Crystal	Case	Theory	Remark	Solute segregation energy from the preferred site in bulk molybdenum (negative for binding) [eV]
H diffusion along the coincidence interface of Mo(110) with Ru(0001)	15:16 interface supercell, azimuthal rotation 24.7°, misfit strain of 3% and 0.9% taken up by Ru	DFT (r2SCAN)	this method missed its lab check; an idealized interface	-0.51
B diffusion along the bcc Mo Σ5[001](210) STGB	-	RPBE	the same calculation in r2SCAN missed its lab check; may depend on the cell's width	-3.00
P diffusion along the coincidence interface of Mo(001) with TiN(001)	matched at 8:9 surface cells, rotated by 45°, TiN strained by -0.7% and -0.7%	DFT (r2SCAN)	this method missed its lab check; an idealized interface	-2.61
H diffusion along the coincidence interface of Mo(110) with β-Si3N4(0001)	matched at 15:2 surface cells, rotated by 19.5°, Si3N4 strained by 3.6% and 1.5%	RPBE	the same calculation in r2SCAN missed its lab check; an idealized interface	-1.03